First-principles data

With DD-r²SCANH with spin-orbit coupling, we obtain for Ba2NH (space group R-3m) an excess of the least direct gap over the band gap by DD-r2SCANH of 0.03 eV.
Calculations on rhombohedral Cs₃(PF₆)₂Br (space group R3̄c, No. 167) with DD-r²SCANH with spin-orbit coupling yield an excess of the least direct gap over the band gap by DD-r2SCANH of 0.00 eV.
Calculations on monoclinic lead squarate (space group C2/m, No. 12) with DD-r²SCANH with spin-orbit coupling yield an excess of the least direct gap over the band gap by DD-r2SCANH of 0.12 eV.
Calculations on orthorhombic beryllium titanate (space group Pmc2₁, No. 26) with DD-r²SCANH yield an excess of the least direct gap over the band gap by DD-r2SCANH of 0.04 eV.
With DD-r²SCANH, we obtain for orthorhombic lithium magnesium nitride an excess of the least direct gap over the band gap by DD-r2SCANH of 0.00 eV.
With DD-r²SCANH with spin-orbit coupling, we obtain for monoclinic RbLuSn₂O₆ (space group C2/m, No. 12) an excess of the least direct gap over the band gap by DD-r2SCANH of 0.00 eV.
Calculations on rhombohedral Li₂WO₃(TeO₃) (space group R3, No. 146) with DD-r²SCANH with spin-orbit coupling yield an excess of the least direct gap over the band gap by DD-r2SCANH of 0.13 eV.
Calculations on orthorhombic NbI₂Cl₃ (space group Pmn2₁, No. 31) with DD-r²SCANH with spin-orbit coupling yield an excess of the least direct gap over the band gap by DD-r2SCANH of 0.01 eV.